Calculated properties

Ta2Pt9Ni (space group P4/mmm), point defect V_Pt (q = 0) (site 4 of 4), 24-atom cell; DFT-r2SCAN; DOS within ~0.4 eV of E_F: 0.446 states/eV per atom; spin polarization near the Fermi level: -31.04 %; net magnetic moment of the simulation cell (spin only): 3.117 Bohr magnetons; highest spin moment of any atom: 1.208 Bohr magnetons
Nb3S4 (space group P6_3/m), point defect Ga_Nb, 1 in 12; DFT-r2SCAN; DOS within ~0.4 eV of E_F: 0.329 states/eV per atom
Nb3B2 (space group P4/mbm), point defect Br_B, 1 in 12; HISS; DOS within ~0.4 eV of E_F: 0.224 states/eV per atom
Pt2Ni3B2 (space group C2/m), point defect V_B (q = 0), 35-atom cell; DFT-r2SCAN; DOS within ~0.4 eV of E_F: 0.702 states/eV per atom
Pd3Sn2S2 (space group I213); DFT-HSE06; DOS within ~0.4 eV of E_F: 0.273 states/eV per atom
CaAgZnSi2 (space group I-4m2), neutral Ag interstitial, 25-atom cell; PBEsol+D3(BJ); DOS within ~0.4 eV of E_F: 0.185 states/eV per atom
Ba2Ag3ZnAl4 (space group P-4m2), point defect V_Al (q = 0) (site 1 of 3), 30-atom cell; BEEF-vdW; DOS within ~0.4 eV of E_F: 0.609 states/eV per atom
Ti4CO5 (space group P-1); GFN1-xTB (tight binding); DOS within ~0.4 eV of E_F: 1.385 states/eV per atom
UB2C (space group R-3m), point defect N_C, 1 in 6; HSE03; DOS within ~0.4 eV of E_F: 0.303 states/eV per atom; spin polarization near the Fermi level: 15.71 %; net magnetic moment of the simulation cell (spin only): 11.48 Bohr magnetons; highest spin moment of any atom: 1.722 Bohr magnetons
Ti10Si7 (space group P-31m), point defect Al_Si (12-fold site), 1 in 14; DFT-HSE06; DOS within ~0.4 eV of E_F: 0.517 states/eV per atom
RhCoCu2Al6 (space group P3m1); optPBE-vdW; DOS within ~0.4 eV of E_F: 0.342 states/eV per atom
Ag2HgSnSe2Te2 (space group Fmm2); DFT-PBEsol; DOS within ~0.4 eV of E_F: 0.166 states/eV per atom
Y3PtAl3Ge2 (space group P-62m), point defect V_Ge (q = 0), 27-atom cell; optPBE-vdW; DOS within ~0.4 eV of E_F: 0.409 states/eV per atom
Ag2Au3In (space group C2); DFT-r2SCAN; DOS within ~0.4 eV of E_F: 0.297 states/eV per atom; alloy formation enthalpy from the R32 parent compounds Ag5In and Au5In: -50.12 meV per atom
Sc8FeCu2 (space group C2/m); BEEF-vdW; DOS within ~0.4 eV of E_F: 0.881 states/eV per atom
VMnGaC (space group P-3m1); DFT-r2SCAN; DOS within ~0.4 eV of E_F: 0.464 states/eV per atom; spin polarization near the Fermi level: -22.70 %; highest spin moment of any atom: 2.522 Bohr magnetons
D019 Ti3In (space group P6_3/mmc); optB88-vdW; DOS within ~0.4 eV of E_F: 1.308 states/eV per atom
TiIrSi (space group Pnma), point defect V_Si (q = 0), 24-atom cell; revTPSS (remark: doubtful: the average over energy may be far from the value at the Fermi level itself, and can even change the other way); DOS within ~0.4 eV of E_F: 0.631 states/eV per atom
Ga5AlN5As (space group Cm), C substituting for N (site 3 of 5), 1 in 15; DFT-r2SCAN; DOS within ~0.4 eV of E_F: 0.024 states/eV per atom
Sc5HfCu4 (space group P4/mmm); r²SCAN+SOC; DOS within ~0.4 eV of E_F: 0.837 states/eV per atom
CoAg4Cu3 (space group P3m1), point defect Pd_Ag (next to 9 Ag and 3 Cu), 25% Pd; DFT (LDA); DOS within ~0.4 eV of E_F: 0.591 states/eV per atom; spin polarization near the Fermi level: -40.98 %; net magnetic moment of the simulation cell (spin only): 1.62 Bohr magnetons; highest spin moment of any atom: 1.679 Bohr magnetons
Cr2CoB2 (space group P4/mbm), point defect V_Co (q = 0), 40-atom cell; DFT-HSE06; DOS within ~0.4 eV of E_F: 0.180 states/eV per atom; spin polarization near the Fermi level: 16.29 %; net magnetic moment of the simulation cell (spin only): 37.96 Bohr magnetons; highest spin moment of any atom: 1.962 Bohr magnetons
Hf3Ta2S2Se8 (space group Cm); rev-vdW-DF2; DOS within ~0.4 eV of E_F: 0.304 states/eV per atom
TiNb2Al9 (space group Fmmm), Ge substituting for Al (site 4 of 4), 1 in 27; rMS-RPBEl; DOS within ~0.4 eV of E_F: 0.254 states/eV per atom